Calculated properties

With HSE06 hybrid DFT, we obtain for full-Heusler AuBa2Sb a calculated energy gap of 0.96 eV. Calculations on Zr3SnO8 (P-4m2) with HSE06 hybrid DFT yield a calculated energy gap of 5.28 eV. With HSE06 hybrid DFT, we obtain for (C2H6)(CH4)(HCl)2(PBrF2) (P1) a calculated energy gap of 6.15 eV. With HSE06 hybrid DFT, we obtain for CdSbP (P41212) a calculated energy gap of 1.13 eV. Calculations on InCd2SbTe2 (Pmn21) with HSE06 hybrid DFT yield a calculated energy gap of 0.96 eV. Calculations on Sc3B4Se (P-6m2) with GGA-PBEsol yield a calculated energy gap of 0.00 eV. With r2SCAN meta-GGA, we obtain for Cu4MgAs2 (R-3m) a calculated energy gap of 0.00 eV. Calculations on Ge2ON2 (Cmc21) with HSE06 hybrid DFT yield a calculated energy gap of 4.43 eV. Calculations on AgCdInS3 (Cm) with r²SCAN+rVV10 yield a calculated energy gap of 0.56 eV. Calculations on Zn2Au (I4/mmm) with r2SCAN meta-GGA yield a calculated energy gap of 0.00 eV. Calculations on Cs2Te2 (Pbam) with HSE06 hybrid DFT yield a calculated energy gap of 1.83 eV. Calculations on W3NbSn3LaO16 (P1) with HSE06 hybrid DFT yield a calculated energy gap of 3.61 eV.